At the WC level, the (110) surface of ZrPbO4 (I41/a) (7.4 Å film) shows a CBM depth below vacuum of 5.12 eV. According to HSE06, the (110) surface of NbRh4Al5 (P4/mmm) (6.3 Å film) has a calculated band gap of 0.00 eV. At the PET-OMat-S (machine-learned potential) level, ZnPd₂Mg (P4/mmm, No. 123) shows a B_0 of 116 GPa. According to HSE06, Be₂SrPAs(100) surface (I4mm, No. 107) (3.7 Å thick layer) (remark: doubtful: it includes the strain energy of another functional's geometry) has a surface energy σ of 0.58 J m-2. According to SevenNet-0 (machine-learned potential), the (10-10) surface of TaCrN (P31m) (13.1 Å film) has a surface energy σ of 1.95 J m-2. According to PBEsol+D3(BJ), a (001)-cut slab of ZnNaCsS₂ (about 8 Å thick, orientation given in the ordered crystal's axes, with tellurium in place of the outermost sulfur) has a CBM depth below vacuum of 2.91 eV. According to PBEsol, Al₃RhLa₃Ge₂ (P-62m, No. 189) (remark: without LO-TO splitting) has a highest-frequency Γ mode without LO–TO splitting of 311 1/cm. At the HSE06 level, PdTa₃(100) surface (Cmmm, No. 65) (10.3 Å thick layer) (remark: doubtful: it includes the strain energy of another functional's geometry) shows a surface energy σ of 2.70 J m-2. According to WC, CrAgTe₂(10-10) surface (R-3m, No. 166) (3.4 Å thick layer) has a D(E) averaged from about 0.2 eV below to about 0.2 eV above E_F of 0.607 states/eV per atom, a spin polarization around the Fermi energy of 77.70 % and a largest local magnetic moment (spin contribution) of 3.709 Bohr magnetons. According to LDA, a Ge_Te center in ZnTe (P6₄22, No. 181) (substituted fraction x = 1/12) has a calculated E_LUMO − E_HOMO of 0.000 eV. According to SOGGA11, a Pd_Pt (q = 0) center (site 3 of 4) in PdPtTi₂Ge₂ (Pm, No. 6) (48 atoms per supercell) has a calculated largest gap near E_F of 0.784 eV and a calculated E_LUMO − E_HOMO of 0.784 eV. According to r2SCAN+SOC, In₅AgMg₄(110) surface (P4/mmm, No. 123) (4.5 Å thick layer) (remark: doubtful) has a D(E) averaged from about 0.2 eV below to about 0.2 eV above E_F of 0.433 states/eV per atom. According to HSE06, a Mg_Sn center in SnAu₃Sb₂ (I4/mmm, No. 139) (substituted fraction x = 1/5) has a D(E) averaged from about 0.4 eV below to about 0.4 eV above E_F of 0.352 states/eV per atom. According to PBEsol, a Pd_Ru center in Al₄NiCo₂Ru (P4/mmm, No. 123) (substituted fraction x = 1/4) has a ΔE_sub of -0.43 eV. At the vdW-DF2 level, a V_Si (q = 0) center (site 6 of 6) in SnSi₃C (R3m, No. 160) (40 atoms per supercell) shows a D(E) averaged from about 0.4 eV below to about 0.4 eV above E_F of 0.153 states/eV per atom. According to HSE06, CoFeBa₆C₈ (P-1, No. 2) (remark: doubtful: it includes the strain energy of another functional's geometry) has a heat of formation of 0.08 eV per atom.